an adlayer of CO on Al-terminated D023-ZrAl3(110), 1.47 nm² cell; r²SCAN+rVV10//rev-vdW-DF2 (remark: not checked against measurements); mean energy of adsorption per adsorbed species at 12.2 nm⁻² (more negative = stronger binding, zero = unbound) -0.77 eV
an adlayer of CH3 on Al-terminated Ni2Al3(10-11), 1.21 nm² cell; optB88-vdW//rev-vdW-DF2 (remark: not checked against measurements); mean energy of adsorption per adsorbed species at 0.8 nm⁻² (more negative = stronger binding, zero = unbound) -2.64 eV; mean energy of adsorption per adsorbed species at 4.1 nm⁻² (more negative = stronger binding, zero = unbound) -2.58 eV; mean energy of adsorption per adsorbed species at 5.8 nm⁻² (more negative = stronger binding, zero = unbound) -2.47 eV; mean energy of adsorption per adsorbed species at 8.3 nm⁻² (more negative = stronger binding, zero = unbound) -2.35 eV; mean energy of adsorption per adsorbed species at 9.1 nm⁻² (more negative = stronger binding, zero = unbound) -2.17 eV; mean energy of adsorption per adsorbed species at 9.9 nm⁻² (more negative = stronger binding, zero = unbound) -2.04 eV